Sc3Pd2Ge4 in #12 / optPBE-vdW / mean density of states in a window of roughly ±0.4 eV centred on E_F: 0.420 states/eV per atom
Zr3HfTi2Pd6 in #65 / r2SCAN+SOC / mean density of states in a window of roughly ±0.4 eV centred on E_F: 0.922 states/eV per atom / enthalpy of mixing ΔH_mix from the P4/mmm end members ZrTiPd2 and ZrHfPd2: 2.691 meV atom⁻¹
Y3Zn2Ga in #123, O_{i}^0, 24-atom cell / DFT-r2SCAN / mean density of states in a window of roughly ±0.4 eV centred on E_F: 0.614 states/eV per atom
ScV2AlO6 in #146, Si_{Al}, 1 in 4 / r2SCAN+rVV10 (remark: doubtful: the average over energy may be far from the value at the Fermi level itself, and can even change the other way) / mean density of states in a window of roughly ±0.4 eV centred on E_F: 0.239 states/eV per atom
CaTiSb2 in R3m, Lu substituting for Ca, 1 in 7 / DFT-PBEsol / mean density of states in a window of roughly ±0.4 eV centred on E_F: 0.554 states/eV per atom
SnC in #166, Li_{Sn}, 1 in 14 / DFT-PBEsol / mean density of states in a window of roughly ±0.4 eV centred on E_F: 0.169 states/eV per atom
Nb12Al13Co in #10, far pair / DFT-PBEsol / mean density of states in a window of roughly ±0.4 eV centred on E_F: 0.595 states/eV per atom
Hf3Ni4As4 in #1, Sn_{As} (site 1 of 4), 1 in 12 / DFT-r2SCAN / mean density of states in a window of roughly ±0.4 eV centred on E_F: 0.344 states/eV per atom
CaZnSi in #194 / DFT-PBEsol / mean density of states in a window of roughly ±0.4 eV centred on E_F: 0.270 states/eV per atom
Hf5GaSb3 in #193, Al_{Ga}, 1 in 4 / DFT-r2SCAN / mean density of states in a window of roughly ±0.4 eV centred on E_F: 0.382 states/eV per atom
V6FeIr in #200, Mn_{Fe}, 1 in 4 / DFT (LDA) / mean density of states in a window of roughly ±0.4 eV centred on E_F: 0.846 states/eV per atom
CaGa4 in #139, Sr_{Ca}, 1 in 9 / DFT-HSE06 / mean density of states in a window of roughly ±0.4 eV centred on E_F: 0.208 states/eV per atom
C11b Cr2Al in I4/mmm, Ni substituting for Al, 11.1% Ni / r2SCAN+rVV10 / mean density of states in a window of roughly ±0.4 eV centred on E_F: 0.771 states/eV per atom
Mg7CuO8 in #123, V_{Mg}^0 (site 2 of 4), 64-atom cell / DFT-HSE06 / mean density of states in a window of roughly ±0.4 eV centred on E_F: 0.107 states/eV per atom
IrGe4 in #15 / HISS / mean density of states in a window of roughly ±0.4 eV centred on E_F: 0.243 states/eV per atom
Mg4RhAu2Ag in #166, V_{Mg}^0 (next to 1 Ag, 4 Au, 6 Mg and 3 Rh), 32-atom cell / DFT-PBEsol / mean density of states in a window of roughly ±0.4 eV centred on E_F: 0.355 states/eV per atom